DFT results

r²SCAN+U gives Ba$_{8}$Gd$_{4}$Cu$_{12}$O$_{27}$ (space group C2/m) a net spin moment of 0.00 μ_B/atom. r2SCAN predicts that the (301) surface of Sc4Ni4Ge7 (space group I4/mmm) (no spin) has a surface energy of 1.37 J/m^2. HSEsol predicts that CuAu-ordered Ga2SbAs (space group P-4m2) has a net spin moment of 0.00 μ_B/atom. r²SCAN+rVV10 gives PdGe$_{2}$ (space group Pnnm) (wavelength: 380, thickness: 10) a minimum ħω_p over polarizations of 4.49 eV, a principal plasma energy ratio ħω_p,mid/ħω_p,max of 0.74, a spectral reflectance at 380 nm of 61 %, a negative of the ratio of the real to the imaginary part of the permittivity at 380 nm of 0.26, a lightness L* of 78 and an a* (CIE 1976 L*a*b*) of -2. r²SCAN+rVV10 predicts that Sr2PdO3 (space group Immm) (remark: or more) has a largest principal effective mass of holes of 50 m_e. optB86b-vdW gives Nb$_{3}$MoTe$_{8}$ (space group Pm) a volume of 26.1 Å³/atom. r²SCAN+U gives BaCo$_{3}$(P$_{2}$O$_{7}$)$_{2}$ (space group P2$_{1}$/c) a mass per unit volume of 4.13 g/cc and an energy above the convex hull of competing phases of -7 meV/atom. r2SCAN gives Fe$_{5}$Ni$_{4}$ (space group I4/mmm) a largest atom-resolved magnetic moment of 2.95 μB, a saturation magnetization of 1.94 T, an abs((N_↑ − N_↓)/(N_↑ + N_↓)) at E$_{F}$ of 59 % and an energy gain of the FM state over the most stable alternative spin configuration of 34 meV per magnetic atom. r²SCAN+rVV10, quasi-harmonic to first order predicts that Mg$_{2}$ZnS$_{3}$ (space group Cc) has a mean α$_{L}$ (r²SCAN, 300–1000 K) of 6.4 ppm/°C, a (∂P/∂T)_V at 300 K (r2SCAN) of 1.07 MPa/K, a r2SCAN Grüneisen parameter γ at 300 K of 0.63 and a direction-averaged linear expansion coefficient α$_{L}$(300 K) computed with the r2SCAN functional of 5.4 ppm/°C. r2SCAN gives the (20-1) surface of ZnSiAsP (space group Cc) a surface energy of 0.87 J/m^2. r2SCAN gives Zr$_{5}$Si$_{3}$N (space group P6$_{3}$/mcm) a volume of 16.9 Å³/atom. Boltzmann equation in r²SCAN gives MgZnSeS (space group P3m1) a coherence fraction κ$_{C}$/(κ$_{P}$ + κ$_{C}$) at 300 K from r2SCAN BTE calculations of 0.40 %, a κ$_{ph}$ anisotropy ratio (max/min, 300 K, r2SCAN-BTE) of 1.39, a worst-direction phonon thermal conductivity k$_{ph}$ at 300 K (Boltzmann transport, r2SCAN) of 13.61 W/(m K), a mean phonon Γ/ω at 300 K (r2SCAN BTE) of 1.03 % and a r²SCAN-calculated mean κ$_{ph}$ at 300 K of 17.1 W/(m K). r2SCAN gives manganochromite (manganese(II) chromite) an energy lowering from the most stable collinear to a non-collinear spin structure of 0.0 meV per magnetic atom, an energy lowering due to spin noncollinearity with the structure frozen of 0.8 meV per magnetic atom, an energy gain of noncoplanar order over the lowest coplanar or collinear state of 0.0 meV per magnetic atom, a stabilisation energy of the lowest-energy order found (collinear or non-collinear) with respect to the candidate's own magnetic order of 1.9 meV per magnetic atom, a net moment per magnetic atom from an unconstrained noncollinear calculation of 0.07 μB and a magnetization allowing for noncollinear spins of 0.03 T. r2SCAN predicts that the (301) surface of Hf2ZrN4 (space group Pnma) (remark: may be polar) has a surface energy of 1.90 J/m^2. r2SCAN predicts that Ca2Nb2O7 (space group Fd-3m) has a K$_{0}$ of 155 GPa. G0W0 from r²SCAN gives Sb$_{3}$Se$_{2}$ (space group R-3m) a reduction in band dispersion at E$_{F}$ by G₀W₀ corrections to r²SCAN of -1 %, an occupied quasiparticle bandwidth from one-shot GW on r2SCAN of 5.67 eV and a quasiparticle renormalization factor Z at E$_{F}$ from G₀W₀ on top of r²SCAN of 0.728. AMSET without the carriers' screening of phonons (r²SCAN's bands fitted to HSE06's, with spin-orbit coupling) predicts that PbTeO3 (space group P41) has a μ$_{p}$ at 900 K from AMSET of 0.0 cm²/Vs, a peak thermoelectric power factor (PF) for holes calculated with AMSET at 900 K of 2.4 μW/(cm K²), a thermoelectric power from AMSET for 10¹⁹ holes/cm³ at 900 K of 589 μV/K, a peak p-type ZT at 900 K with an assumed lattice thermal conductivity of 0.21, a hole drift mobility along the second-best axis at T = 900 K from AMSET of 1 cm²/Vs and a Fröhlich scattering rate for holes in the pristine material at 900 K of 1170.3 per ps. r2SCAN predicts that rock-salt ScS (space group Fm-3m) has a relative width of the superconducting gap distribution on the Fermi surface in r2SCAN, with any spin-orbit coupling correction of 54 %, a London magnetic penetration depth of the defect-free crystal (r2SCAN plus any SOC correction) of 40 nm, an intrinsic coherence length ξ$_{0}$ (r²SCAN, SOC-corrected where applicable) of 66 nm, a λ$_{ep}$⟨(ħω)²⟩ in r²SCAN, including any correction for spin–orbit coupling of 324 meV² and an Allen-Dynes logarithmic average frequency ω$_{ln}$ (r2SCAN, any SOC correction included) of 16.2 meV. HSE06, on the structure from r²SCAN+rVV10 predicts that Ba$_{2}$CoO$_{3}$ (space group Immm) has an optical permittivity ε$_{opt}$ of 4.30. Boltzmann equation in r²SCAN gives Na2ZnSiO4 (space group Pc) (temperature: 300) an isotropic average of the lattice thermal conductivity tensor at 300 K (Boltzmann transport, r2SCAN meta-GGA) of 5.31 W/(m K), a worst-direction phonon thermal conductivity k$_{ph}$ at 300 K (Boltzmann transport, r2SCAN) of 4.15 W/(m K), a κ$_{ph}$ anisotropy ratio (max/min, 300 K, r2SCAN-BTE) of 1.60, a mean phonon Γ/ω at 300 K (r2SCAN BTE) of 2.58 % and a coherence fraction κ$_{C}$/(κ$_{P}$ + κ$_{C}$) at 300 K from r2SCAN BTE calculations of 6.74 %. HSE06 predicts that In$_{5}$SnSb$_{3}$Te (space group P1) has a theoretical smallest direct gap of 0.31 eV and a theoretical SOC-corrected band gap of 0.09 eV. r2SCAN predicts that CuZr$_{4}$S$_{8}$ (space group P3m1) has a shear modulus of 29 GPa and an E of 71 GPa. r²SCAN+rVV10 gives AgGaTeSe (space group Cc) a net spin moment of 0.00 μ_B/atom. r2SCAN gives Ba2PtGa (space group R3m) a width of the transparency window above the lowest plasmon of 0.00 eV, a hyperbolic window width ΔE of 0.00 eV, a chroma in the L*a*b* color space of 21, a lightness L* of 79, an a* (CIE 1976 L*a*b*) of -9 and a b* value of 19.